Computed values

formula, symmetry, system, theory, remark, electron affinity [eV]
Rb2CrCl4, I4/mmm, "(100) surface, 9.9 Å film", HSE06, doubtful, 2.9
CuIrS₂, R3̄m, "(112̄0) face, thickness t = 14.3 Å", optB86b-vdW, -, 5.2
RuBiSb, P21/c, "(010) surface, 6.8 Å film", AM05, -, 4.2
RaAgPoF, P4/nmm, "(101) face, thickness t = 8.4 Å", r²SCAN, -, 1.9
Al₄GaP₃As₂, Cm, "(010) face, thickness t = 7.8 Å", PBEsol, -, 4.3
Ag₂CdSiTe₄, I4̄2m, "(100) face, thickness t = 15.7 Å", r²SCAN, -, 4.6
Ga₅PAs₂Sb₂, Cm, "(010) face, thickness t = 8.2 Å", HISS, -, 3.8
Li₂MgTiO₄, I4̄m2, "(100) face, thickness t = 8.1 Å", HSEsol, -, 2.0
Rb2TeBr4I2, I4/m, "(101) surface, 19.1 Å film", r2SCAN+rVV10, -, 4.1
Ba₆PtS₅, C2/m, "(010) face, thickness t = 6.7 Å", r²SCAN, -, 2.4
BaCu2HfSe4, I222, "(001) surface, 8.5 Å film", HSE06, -, 3.0
RbScGeBr6, P312, "(11-20) surface, 10.5 Å film", PBEsol, -, 3.6
BeZnS2, Pmn21, "(100) surface, 10.8 Å film", r²SCAN, -, 3.0
CoCl3, -, sheet, N12-SX, -, 4.4
LaZnPO, P4/nmm, "(100) face, thickness t = 6.0 Å", PBEsol, -, 3.2
Ga3TeSeS, -, sheet, HSE06, doubtful, 3.4
In₅P₂As₃, C2, "(100) face, thickness t = 14.2 Å", PBEsol, -, 4.0
GeSi₅, P2₁/m, "(010) face, 5.8 Å film with H-terminated surfaces", HSE03, -, 3.1
ScBiS₂, C2/c, "(010) face, thickness t = 7.3 Å", r2SCAN+SOC, -, 4.4
Si₃Ge₂Sn, Cm, "(010) face, 4.0 Å film with H-terminated surfaces", HSE06, -, 2.7
HgZn2S2Se, R3m, "(11-20) surface, 3.9 Å film", r²SCAN, -, 3.6
PbCN₂, Pnma, "isolated sheet, 2-layer slab", LDA, -, 2.8
LaBiO₄, -, "(001) surface slab, ~10 Å thick, indexed on the ordered crystal's axes", HISS, -, 4.8
SbAsO3, P21/c, "sheet, 3 layers", r2SCAN+D3(BJ), -, 2.0